{"formula": "TlSnCl3", "sg": "R3c", "xc": "hybrid DFT (HSE06)", "calculated largest E_g near the Fermi energy [eV]": 3.519, "calculated highest occupied to lowest unoccupied eigenvalue gap [eV]": 3.519}
{"formula": "PdCuAg3Au3", "sg": "C2", "xc": "DFT (r2SCAN)", "average volume per atom [Å3/atom]": 16}
{"formula": "AuZnGe(110) surface", "sg": "F-43m", "case": "10.7 Å thick film", "xc": "optPBE-vdW", "density of electronic states g(E) within roughly 0.2 eV on either side of the Fermi level [states/eV per atom]": 0.283}
{"formula": "alpha″-Fe8N", "xc": "DFT (PBEsol)", "average volume per atom [Å3/atom]": 11}